Simulation summary

| formula | space group | case | functional | remark | result |
|---|---|---|---|---|---|
| cadmium bromide (CdBr2) | - | Tl dopant on a Cd site (Tl_Cd) in a sheet, 1/12 substitution | r2SCAN+rVV10 | - | net spin magnetization integrated over the cell 1 Bohr magnetons; highest spin moment of any atom 0.303 Bohr magnetons |
| cubic SrTiO3 | Pm-3m | Zr substituting for Sr, 12.5% Zr | revTPSS | doubtful: the moment doesn't fit the electron count, so bands are partly filled on this k-mesh | net spin magnetization integrated over the cell 0.667 Bohr magnetons; highest spin moment of any atom 0.346 Bohr magnetons |
| rhombohedral SrBi2HfO6 | R3 | neutral Li interstitial (Li_i), 30 atoms/cell | optPBE-vdW | - | net spin magnetization integrated over the cell 1 Bohr magnetons; highest spin moment of any atom 0.379 Bohr magnetons |
| trigonal In6Te2Se3S | P3m1 | Pb dopant on an In site (Pb_In) (site 6 of 6), 1/18 substitution | PBEsol+D3 | doubtful | net spin magnetization integrated over the cell 0.240 Bohr magnetons; highest spin moment of any atom 0.053 Bohr magnetons |
| scheelite-type scandium vanadate | I41/a | Zn dopant on a Sc site (Zn_Sc), 1/10 substitution | DFT (PBEsol) | doubtful | net spin magnetization integrated over the cell 0.448 Bohr magnetons; highest spin moment of any atom 0.016 Bohr magnetons |
| β-bismuth monoiodide | - | neutral vacancy on the I sublattice (V_I) (site 1 of 2), 24 atoms/cell | DFT (LDA) | doubtful | net spin magnetization integrated over the cell 0.000 Bohr magnetons; highest spin moment of any atom 0.000 Bohr magnetons |
| trigonal Ga4Al4As5Sb3 | P3m1 | Sn dopant on a Ga site (Sn_Ga) (site 2 of 4), 1/12 substitution | DFT (r2SCAN) | doubtful | net spin magnetization integrated over the cell 0.250 Bohr magnetons; highest spin moment of any atom 0.039 Bohr magnetons |
| L12 Fe3Pt | - | Si dopant on a Pt site (Si_Pt), 1/8 substitution | DFT (PBEsol) | doubtful | net spin magnetization integrated over the cell 61.2 Bohr magnetons |
| rhombohedral KMg2Cd2As3 | R-3m | neutral vacancy on the As sublattice (V_As) (4-fold site), 32 atoms/cell | TASK | doubtful: the moment doesn't fit the electron count, so bands are partly filled on this k-mesh | net spin magnetization integrated over the cell 0.780 Bohr magnetons; highest spin moment of any atom 0.069 Bohr magnetons |
| triclinic Re2SSe2Te | P-1 | Cr dopant on a Re site (Cr_Re) (next to 3 Re, 1 S, 3 Se and 2 Te), 1/12 substitution | MS1 | - | net spin magnetization integrated over the cell 1 Bohr magnetons; highest spin moment of any atom 1.848 Bohr magnetons |
| triclinic Pb2Ti3O8 | P-1 | Sb dopant on a Pb site (Sb_Pb), 1/4 substitution | TASK | - | net spin magnetization integrated over the cell 1 Bohr magnetons; highest spin moment of any atom 0.719 Bohr magnetons |
| Cs3PS3 | R3m | neutral Cs interstitial, 56-atom cell | DFT (r2SCAN) | - | net spin magnetization integrated over the cell 1 Bohr magnetons; highest spin moment of any atom 0.231 Bohr magnetons |